crystal & space group & case & theory & remark & result \\
\hline
TaFeIrAl & I$\bar{4}$m2, tetragonal & Zn substituting for Al (ZnAl), 1 out of 8 & DFT (r2SCAN) & - & average DOS within approximately ±0.4 eV of the Fermi level 0.395 states/eV per atom; total magnetization of the cell 0.000 μ_B; largest on-site spin moment 1.900 μ_B \\
RhPd$_{3}$Te$_{6}$ & R3, rhombohedral & - & hybrid DFT (HSE06) & doubtful & average DOS within approximately ±0.4 eV of the Fermi level 0.404 states/eV per atom \\
HfZr$_{2}$TiN$_{4}$ & P$\bar{6}$m2, hexagonal & W substituting for Ti (WTi), 1 out of 4 & r2SCAN+rVV10 & - & average DOS within approximately ±0.4 eV of the Fermi level 0.306 states/eV per atom \\
ordered Sn$_{0.125}$Ge$_{0.875}$ & C2/m, monoclinic & neutral Ge self-interstitial (Ge$_\text{i}$), supercell of 32 atoms & HISS & - & average DOS within approximately ±0.4 eV of the Fermi level 0.064 states/eV per atom \\